Calculated properties

| Compound | Method | Remark | Em of the substitutional Sc–Ru vacancy pair along [1-210] [eV] | Em of the substitutional Sc–Ru vacancy pair along [10-1-2] [eV] |
|---|---|---|---|---|
| Sc migration along the hcp Ru (10-11)[1-210] symmetric tilt GB | RPBE | the same calculation in r2SCAN missed its lab check | 1.92 | 2.71 |